First-principles data

Crystal  Case  Functional  Kinetic energy of the SiF along the normal (at 92.09 fs) [eV]  Kinetic energy of the SiF along the normal (at 119.09 fs) [eV]
Si(110), with one H on each top Si atom, then modified (H replaced by F: 2.4 per nm²)  recoil ejection of SiF from the surface, kick along the outward normal to the group SiF as a whole, which has 3 Si-Si bonds to the surface and whose Si lies 1.31 Å below the highest atom, 1.25 nm² cell at 0 K, one trajectory after a recoil of 10.07 eV  r2SCAN molecular dynamics  1.06  0.71